[r²SCAN] TiW₃B₄ in Amm2: ΔHf = -0.6 eV/atom
[r²SCAN] Sr₃GaGe₃ in Imm2: ΔHf = -0.7 eV/atom
[r²SCAN] ThScRh₈B₈ in P4̄m2: ΔHf = -0.6 eV/atom
[r²SCAN] Zr₃₁GeN₃₂ in Pm3̄m: ΔHf = -1.8 eV/atom
[HSE06] Sr₂Cu₂ThS₅ in C2/m: ΔHf = -1.7 eV/atom
[r²SCAN+rVV10] SrGa in R-3m: ΔHf = -0.5 eV/atom
[r²SCAN] Li2PdAl in F-43m: ΔHf = -0.5 eV/atom
[r²SCAN] fluorite-type HgF₂: ΔHf = -1.6 eV/atom [lab value: formation enthalpy = -422.6 kJ/mol (fluorite (C1), 298.15 K)]
[r²SCAN] Hf₂NiAl₈ in P4/mmm: ΔHf = -0.4 eV/atom
[r²SCAN] RaSrTa₄N₈ in P3̄1m: ΔHf = -1.3 eV/atom
[r²SCAN] RbAg₃S₂ in C2/m: ΔHf = -0.5 eV/atom
[r²SCAN] Nb3Pd in Pm-3n: ΔHf = -0.2 eV/atom
[r²SCAN+rVV10] LaSeS₅ in P1: ΔHf = -0.7 eV/atom
[r²SCAN+rVV10] LaSe2 in P21/c: ΔHf = -2.0 eV/atom
[r²SCAN] La₂IrCu₃ in Pmmn: ΔHf = -0.4 eV/atom
[HSE06+D3] Cd5OS4 in Cmc21: ΔHf = -0.8 eV/atom